{"formula": "tetragonal TaP (001)/cubic BaSnO3 (100) stack", "xc": "r2SCAN+rVV10", "minimum distance across the interface d_min [Å]": 1.89, "interfacial dipole [eV]": 1.15}
{"formula": "orthorhombic YSi (001)/tetragonal Cu2ZnGeS4 (001) stack", "xc": "r2SCAN+rVV10", "remark": "this method failed a lab check: work of separation", "separation work [J/m2]": 1.63}
{"formula": "monolayer ZrS2 stacked on monolayer PdS2", "xc": "HSE06 with r2SCAN's spin-orbit shift", "theoretical band gap E_g of PdS2 [eV]": 2.21, "theoretical band gap E_g of ZrS2 [eV]": 1.98}
{"formula": "P63mc AlN(11-20) on R-3c InBO3(10-11), fit 2", "xc": "r2SCAN+rVV10", "separation work [J/m2]": 2.06, "minimum distance across the interface d_min [Å]": 1.59, "interfacial dipole [eV]": 0.0543}
{"formula": "Ru (0001)/YAlO3 (100) interface", "xc": "r2SCAN+rVV10 with HSE06 band edges", "electron injection barrier [eV]": 3.45}
{"formula": "monolayer ZrS2 stacked on monolayer W0.5Mo0.5Se2", "xc": "r2SCAN+rVV10", "E_b [meV/Å²]": 15.7, "vdW gap width [Å]": 3.41, "interfacial dipole [eV]": 0.114}
{"formula": "Fm-3m LiCl(100) on P212121 GeF2(100)", "xc": "r2SCAN+rVV10", "separation work [J/m2]": 0.222, "minimum distance across the interface d_min [Å]": 1.93, "interfacial dipole [eV]": 0.370}
{"formula": "rock-salt zirconium carbide", "sg": "Fm-3m, cubic", "case": "partner: SrTiO3(001)", "xc": "r2SCAN with HSE06's edges", "electron injection barrier E_CBM − E_F at the junction with SrTiO3(001) (r2SCAN, HSE06-corrected band edges) [eV]": 0.75, "Φ_Bp on SrTiO3(001) (r2SCAN, HSE06 band edges) [eV]": 2.58}